DFT results

Task: estimate the a mean-field microkinetic model on rev-vdW-DF2 (worse than guessing on published processes) result for Ru-on-Ru(0001) thermal ALD (precursor: Ru(ethylbenzene)(1,3-butadiene), reactant: N2H4) (doses: 10 Pa for 2 s then 100 Pa for 10 s, with 5 s purges, PhEt: ethylbenzene) (remark: this model missed its lab check; the precursor already loosens a ligand as it lands; the model has no sink for the precursor's carbon, so any that stays limits growth; no growth of Ru, with solid C favoured; that may be false, as this functional puts deposition too far uphill; may be a numerical spike).
Answer: net Ru atom uptake per ALD cycle at 300 °C 0.00 atoms/nm²

Q: What does transition-state theory on rev-vdW-DF2//r2SCAN+rVV10 give for tetrakis(dimethylamido)hafnium adsorbed on a full inhibitor layer of butanethiol (bound by BuSH → C4H9* + S* + ½ H2; 2.7 per nm²), less one molecule per cell, on bare W(110) (1.48 nm² cell, gas at 10 Pa) (remark: not checked against measurements; the inhibitors move aside, over an unknown barrier; with estimated vibrations)?
A: The log10 of the equilibrium fractional coverage by the intact molecule at 250 °C, ignoring reactions is -9.6.

Q: What does DFT-r2SCAN give for an O atom (neighbours Ga at 1.85 Å (which has 5 O), Zn at 1.97 Å (5 O), Zn at 1.98 Å (5 O); 2.31 Å from the defect) with the most spin in its sphere at interstitial H (charge 0; as H on metal; nearest metals Zn at 1.8 Å, Zn at 1.8 Å, Zn at 2.8 Å, Ga at 3.1 Å and Ga at 3.1 Å) in amorphous InGaZnO4 of low density (5.53 g/cm³) (remark: a learned potential made the glass; the structure isn't a minimum in HSE06; this form is never the stable one in HSE06)?
A: The s-orbital spin population in the atom's PAW sphere is 0.005 electrons and the atomic p spin population (PAW sphere) is 0.199 electrons.

Task: estimate the ωB97X-D3(BJ) result for gaseous MoBr(CO)2⁺ (triplet, cation of: bromodicarbonylmolybdenum) (remark: a ground state's spin is unsure).
Answer: Mo–Br interatomic distance 2.327 Å, centre-to-ligand Mo–C distance 2.006 Å, θ(Br–Mo–C) 96 deg and angle C-Mo-C 89 deg

Q: What does r2SCAN+rVV10//rev-vdW-DF2 give for the reaction CNH2* → NH2* + C* on Si-terminated TaSi2(10-12) (remark: not checked against measurements; the surface itself rearranges)?
A: The reaction energy at infinite separation of the adsorbed species is -0.60 eV.

Task: estimate the transition-state theory on ωB97M-V//PBE0-D3(BJ) result for the gas-phase reaction Zn(OMe)2 → ZnH(OMe) + HCHO (remark: not checked against measurements).
Answer: log10 of the first-order rate coefficient at the high-pressure limit, in s⁻¹, at 200 °C -4.6, log10 of the first-order rate coefficient at the high-pressure limit, in s⁻¹, at 300 °C -1.5 and log10 of the first-order rate coefficient at the high-pressure limit, in s⁻¹, at 400 °C 0.7

Q: What does r2SCAN+rVV10 give for the reaction SiH2Cl2(g) → SiH2Cl* + Cl* (dissociative adsorption; the two halves go to the two atoms of one dimer) at whichever two nearby dimer atoms give the lowest path (bare Si and bare Si) on clean Si(001)-2×1, strained by +1.5% in its plane (2.44 nm² cell) (remark: this method missed its lab check on barriers; a barrierless path may exist)?
A: The activation barrier relative to the adsorbed state is 0.13 eV, the energy of the transition state above the separated reactants is -0.29 eV, the reverse barrier is 2.11 eV and the overall energy barrier (largest rise from any state to a later one) is 0.13 eV.

Q: What does DFT-r2SCAN give for V_O with NH added, near the amorphous HfO2/amorphous In3GaZn2O8 interface (d_int = 0.5 Å (in a-In3GaZn2O8, from interface #1)) (remark: one site in one model; a lower structure may be missing; not checked against measurements)?
A: The binding energy relative to an isolated NH radical (positive if bound) with the Fermi level at midgap of amorphous In3GaZn2O8 is 4.09 eV.